First-principles data

rVV10 run on 2H-tungsten diselenide in P6_3/mmc, hexagonal, -3% biaxial strain in the (0001) plane, other dimensions held finished: electron effective mass = 0.41 electron masses
vdW-DF-cx run on SrY2Ta2O9 in I4/mmm, tetragonal, at 4 GPa finished: electron effective mass = 0.41 electron masses
DFT (LDA) run on GeSn3S5Se3 in Pm, monoclinic, +1.6% biaxial strain in the (001) plane, other dimensions held (remark: doubtful) finished: electron effective mass = 0.13 electron masses
DFT-PBEsol run on YLuAl2O6 in P-3m1, +3.6% uniaxial strain along [0001], other dimensions held finished: electron effective mass = 0.37 electron masses
r²SCAN+D3(BJ)-ATM run on LaScAl2O6 in P4/mmm, tetragonal, on the lattice of LaYAl2O6 finished: electron effective mass = 0.86 electron masses
LDA+U run on TaNbV2O10 in Amm2, orthorhombic, +3% biaxial strain in the (001) plane, other dimensions held finished: electron effective mass = 1.21 electron masses
PBE+D3(BJ) run on LiInPCl in R3m finished: electron effective mass = 0.46 electron masses
vdW-DF-cx run on zirconium tetrachloride (ZrCl4) in P2/c, monoclinic (remark: doubtful) finished: electron effective mass = 3.06 electron masses
TPSS run on Sr2TiSnO6 in P4mm, tetragonal, +2.25% biaxial strain in the (001) plane finished: electron effective mass = 2.84 electron masses
WC run on TiSiC2 in R3m, rhombohedral, -2% biaxial strain in the (0001) plane (remark: doubtful) finished: electron effective mass = 0.78 electron masses
MS2 run on Tl2CdSnTe4 in I-42m, -0.75% uniaxial strain along [110] (remark: doubtful) finished: electron effective mass = 0.19 electron masses
WC run on Sc5Al2N7 in C2/m finished: electron effective mass = 0.28 electron masses
DFT-PBEsol run on Pb3CdSeTe3 in Amm2, +1.2% shear strain between [010] and [100] finished: electron effective mass = 0.21 electron masses
DFT-PBE run on yttrium oxyiodide (YOI) in P4/nmm, tetragonal, on the lattice of BiOI finished: electron effective mass = 1.77 electron masses
WC run on B2NP in P3m1, trigonal finished: electron effective mass = 0.40 electron masses
DFT-r2SCAN run on barium aluminum tantalate (Ba2AlTaO6) in Fm-3m, cubic finished: electron effective mass = 0.92 electron masses